Calculated properties

Compound  Case  Theory  Remark  Result
polar orthorhombic (Pca21) HfO2 with Sr on 6.25% of the cation sites and Mo on 6.25% of the cation sites  stress-free, one quasi-random Hf28Sr2Mo2O64 cell  DFT-PBEsol  not checked against measurements  a lattice parameter 5.248 Å; b lattice parameter 5.050 Å; unit-cell parameter c 5.075 Å
rutile cell of 16 TiO2 formula units in which 1 Be and 2 Sb occupy Ti sites  lowest arrangement found, stress-free, space group P1, the ideal rutile cell's axes a ≤ b  r²SCAN+rVV10  not checked against measurements; the rutile cell is partly reconstructed; the rutile cell can't hold a distortion that may lower it  unit cell parameter a 4.595 Å; b-axis lattice constant 4.640 Å; c-axis length 2.959 Å; V_f.u. 31.54 Å^3; maximum deviation of the cell angles from 90° 0.1 degrees
rutile cell of 16 TiO2 formula units in which 1 La and 1 V occupy Ti sites  lowest arrangement found, stress-free, space group P1, the ideal rutile cell's axes a ≤ b  r²SCAN+rVV10  not checked against measurements; the rutile cell is partly reconstructed; the rutile cell can't hold a distortion that may lower it  unit cell parameter a 4.630 Å; b-axis lattice constant 4.633 Å; c-axis length 3.007 Å; V_f.u. 32.25 Å^3; maximum deviation of the cell angles from 90° 1.2 degrees
cation-codoped polar orthorhombic HfO2 containing Y (6.25% of cation sites) and Mo (3.12% of cation sites)  stress-free, one quasi-random Hf29Y2MoO64 cell  DFT (r2SCAN)  not checked against measurements  a lattice parameter 5.263 Å; b lattice parameter 5.047 Å; unit-cell parameter c 5.075 Å